First-principles data

## [CeF5(OH)]3- (solvent: water), octahedral coordination, spin doublet
ωB97M-V/SMD//B3LYP-D4 with no outer waters results
lowest Wiberg bond order from Ce to F: 0.51
highest Wiberg bond order from Ce to F: 0.52
Wiberg bond order from Ce to hydroxide: 0.56